At the DFT (r2SCAN) level, a (001) film of Co1 Fe1 Ni1 (ca. 11 Å thick, in the ordered crystal's own setting, outermost Fe sites occupied by Mn) (remark: doubtful) shows a spin polarisation near the Fermi level of -62.49 %.
At the DFT-PBEsol level, Co4 Ga3 Mn1 in #166 (remark: doubtful: the average over energy may be far from the value at the Fermi level itself, and can even change the other way) shows a spin polarisation near the Fermi level of 32.80 %.
According to hybrid DFT (HSE06), Mn replacing Al in Al2 Pd1 in #225 (site fraction 1/32) has a spin polarisation near the Fermi level of -0.07 %, a net spin moment of the cell of 4.629 μB and a largest spin moment on one atom of 4.453 μB.
At the DFT-PBEsol level, Ni replacing Ca in Ca1 Cu2 O3 in #59 (site fraction 1/8) (remark: doubtful) shows a spin polarisation near the Fermi level of -4.26 % and a net spin moment of the cell of 1.851 μB.
At the DFT-PBEsol level, Au replacing Pt in Cu5 Ni3 Pt2 in #187 (16.7% Au-doped) (remark: doubtful) shows a spin polarisation near the Fermi level of -12.42 % and a net spin moment of the cell of 1.249 μB.
According to hybrid DFT (HSE06), a (010) film of As2 Co2 Ni3 (ca. 11 Å thick, in the ordered crystal's own setting, outermost Co sites occupied by Mn) has a spin polarisation near the Fermi level of 15.56 % and a largest spin moment on one atom of 4.066 μB.
According to HISS, Nb replacing Hf in Co7 Ge6 Hf4 in #229 (site fraction 1/8) has a spin polarisation near the Fermi level of 33.39 %, a net spin moment of the cell of 9.161 μB and a largest spin moment on one atom of 1.682 μB.
According to r²SCAN+rVV10, C1 Cr1 N4 Ti4 in #12 (remark: not the ground state) has a spin polarisation near the Fermi level of 6.74 % and a largest spin moment on one atom of 2.383 μB.